We ran r²SCAN on MoIr$_{3}$ [#194] and found that its resistivity from phonons at 300 K (in the basal plane) is 15.00 μΩ cm, its resistivity from phonons at 300 K (along c) is 14.50 μΩ cm, its electron-phonon coupling constant λ is 0.405 and its electrons' mean free path at 300 K is 7.312 nm. When ordered Rb<sub>0.5</sub>K<sub>1.5</sub>NaP [P3m1, no. 156] is calculated with HSE06, the lowest optical phonon at the zone centre (negative if imaginary) is 60.74 cm⁻¹. We ran r²SCAN on Rb2LiBi [Cmcm] (-2% biaxial strain in the (001) plane) (remark: without LO-TO splitting) and found that its top optical phonon is 421 cm⁻¹. We ran r²SCAN on CaPdBi [#216] and found that its energy of formation is -0.78 eV per atom. We ran PBEsol on EuMnCoP2 [I-4m2] and found that its net moment is 1.36 μB per atom. When ZnBiAsSe [#160] is calculated with HSE06, the volume is 30.1 Å³ per atom. We ran r²SCAN on ordered PbSe$_{0.2}$Te$_{0.8}$ [#12] and found that its lattice constant a is 15.15 Å, its lattice constant b is 4.571 Å, its lattice constant c is 11.19 Å, its density is 8.001 g/cm³, its mean distance to the nearest neighbour is 3.189 Å and its β of the conventional cell is 119.5 °. When AlIn2Se2S2 [C2/m] is calculated with MACE-MPA-0 (machine-learned potential), the volume is 22.9 Å³ per atom.